DFT results

| Crystal | Space group | System | Theory | Remark | Result | experiment |
|---|---|---|---|---|---|---|
| α-trisilicon tetranitride | - | +2.4% equibiaxial strain in (0001), other strain components zero | vdW-DF-cx | - | hole mass (harmonic mean over directions) 1.299 m_e | - |
| LaScAl2O6 | Imm2 | uniaxially strained by +1% along [001] | PET-OMat-S (machine-learned potential) | - | volume 10.6 Å³ per atom | - |
| MnFePd6 | Fm-3m | cell parameters taken from MnFeNi6 | LDA | - | density of states within about 0.2 eV of the Fermi level 0.971 states/eV per atom; largest spin moment on one atom 2.953 μB | - |
| LaYHf2O7 | Imma | -1% (100) biaxial strain | PBE0@PBE | - | computed smallest direct gap 6.205 eV | - |
| GeAs2S2Te2 | Imm2 | - | PBEsol | - | formation energy 0.01 eV per atom | - |
| Ni2GeSi | Pmn21 | - | MACE-MPA-0 (machine-learned potential) | - | bulk modulus 148 GPa | - |
| InGaAl2O6 | Cm | - | SCAN | doubtful: it includes the strain energy of another functional's geometry | formation energy -2.63 eV per atom | - |
| anatase-type tin(IV) oxide | - | uniaxially strained by -3% along [110] | PBEsol | without LO-TO splitting | highest zone-center phonon 744 cm⁻¹ | unstrained SnO2 (rutile, P42/mnm): highest zone-centre phonon = 782 cm⁻¹ (single crystal, B2g) |